Simulation summary

Ag (Fm-3m), (111) surface, 4.8 Å film; SCC-DFTB (tight binding); γ_surf 1.03 J m⁻²; vs lab value: Ag (Fm-3m): mean surface energy = 1.14 J/m² (crystal-vapor)
rhombohedral CoF3 (cobalt fluoride) (R-3c, no. 167), (10-10) face, 7.4 Å thin film; DFT-PBE (remark: not the ground state); γ_surf 0.27 J m⁻²
IrCoSi2 (P21), (001) surface, 18.5 Å film; DFT (LDA); calculated band gap 0.00 eV
trigonal Ni-Zn-Sn compound NiZnSn2 (P-3m1, no. 164); DFT-r2SCAN; electronic DOS in a window of about ±0.2 eV centered on the Fermi energy 0.363 states/eV per atom; mean Fermi speed 9.362 10⁵ m/s
Cu2ZnSnSe3S (P1); DFT-PBEsol; cell volume per atom 21.9 A^3/atom
Cu3In2AlO6 (C2/m), (100) surface, 15.2 Å film; DFT-PBE (remark: doubtful: it includes the strain energy of another functional's geometry); γ_surf 1.07 J m⁻²
trigonal Ga6Al2PAs7 (P3m1, no. 156), substitutional tin impurity at the gallium site (Sn_Ga) (site 6 of 6), substituted fraction x = 1/18; DFT-PBEsol; calculated maximum bandgap in the neighbourhood of the Fermi energy 0.480 eV; calculated HOMO-LUMO gap 0.000 eV
tetragonal Cr-Tl compound Cr2Tl (I4/mmm, no. 139), neutral thallium-on-chromium antisite defect (Tl_Cr), 27-atom cell, Tl-rich growth conditions; AM05 (remark: doubtful: it includes the strain energy of another functional's geometry); formation enthalpy 3.28 eV